Within r²SCAN, Ir₂NiRh [Pmm2] is found to have an elastic constant (C44) of 190 GPa, an elastic constant (C55) of 106 GPa and an elastic constant (C66) of 237 GPa.
Within r2SCAN+U, AlFeO₆Y₂ [P2₁/c] is found to have an elastic constant (C11) of 340 GPa, an elastic constant (C12) of 143 GPa, an elastic constant (C13) of 134 GPa, an elastic constant (C22) of 323 GPa, an elastic constant (C23) of 143 GPa and an elastic constant (C33) of 323 GPa.
LaRhPdGe2 [P4/nmm] was studied in r²SCAN, where its elastic constant (C11) equals 197 GPa, its elastic constant (C12) equals 85.5 GPa, its elastic constant (C13) equals 105 GPa, its elastic constant (C33) equals 172 GPa, its elastic constant (C44) equals 61.6 GPa and its elastic constant (C66) equals 58.0 GPa.
Cu4O(AsO4)2 [P-1] was studied in r²SCAN, where its elastic constant (C24) equals 9.0 GPa, its elastic constant (C25) equals -9.4 GPa, its elastic constant (C26) equals -7.8 GPa, its elastic constant (C34) equals 3.9 GPa, its elastic constant (C35) equals -15.4 GPa and its elastic constant (C36) equals 0.7 GPa.
Lu₂O₄Zn [C2/m] was studied in r²SCAN, where its elastic constant (C11) equals 257 GPa, its elastic constant (C12) equals 120 GPa, its elastic constant (C13) equals 88.2 GPa, its elastic constant (C22) equals 209 GPa, its elastic constant (C23) equals 87.8 GPa and its elastic constant (C33) equals 241 GPa.
Within r²SCAN, CaMg₆Sr₅ [Immm] is found to have an elastic constant (C11) of 46.8 GPa, an elastic constant (C12) of 16.6 GPa, an elastic constant (C13) of 1.2 GPa, an elastic constant (C22) of 29.4 GPa, an elastic constant (C23) of 17.8 GPa and an elastic constant (C33) of 45.3 GPa.
C₆H₁₅ClN₂S [P1̄] was studied in r2SCAN+rVV10, where its elastic constant (C24) equals -1.4 GPa, its elastic constant (C25) equals -0.3 GPa, its elastic constant (C26) equals 0.4 GPa, its elastic constant (C34) equals 3.3 GPa, its elastic constant (C35) equals 1.2 GPa and its elastic constant (C36) equals -0.8 GPa.
Ru₂V₅W [I4/mmm] was studied in r²SCAN, where its elastic constant (C11) equals 383 GPa, its elastic constant (C12) equals 225 GPa, its elastic constant (C13) equals 156 GPa, its elastic constant (C33) equals 443 GPa, its elastic constant (C44) equals 88.2 GPa and its elastic constant (C66) equals 120 GPa.
CaSiZn [P6₃/mmc] was studied in r²SCAN, where its elastic constant (C11) equals 166 GPa, its elastic constant (C12) equals 27.8 GPa, its elastic constant (C13) equals 29.3 GPa, its elastic constant (C33) equals 73.4 GPa and its elastic constant (C44) equals 41.3 GPa.
Within r2SCAN+U, Mn₂O₆Zr [C2/m] is found to have an elastic constant (C11) of 324 GPa, an elastic constant (C12) of 81.6 GPa, an elastic constant (C13) of 150 GPa, an elastic constant (C22) of 444 GPa, an elastic constant (C23) of 122 GPa and an elastic constant (C33) of 301 GPa.
Within r²SCAN, BaTi(PO4)2 [C2/m] is found to have an elastic constant (C11) of 95.3 GPa, an elastic constant (C12) of 55.7 GPa, an elastic constant (C13) of 27.8 GPa, an elastic constant (C22) of 218 GPa, an elastic constant (C23) of 54.3 GPa and an elastic constant (C33) of 121 GPa.
Within r²SCAN, In2Rh3O8 [C2/m] is found to have an elastic constant (C44) of 46.4 GPa, an elastic constant (C55) of 47.4 GPa, an elastic constant (C66) of 34.0 GPa, an elastic constant (C15) of 2.5 GPa, an elastic constant (C25) of -5.3 GPa and an elastic constant (C35) of -14.9 GPa.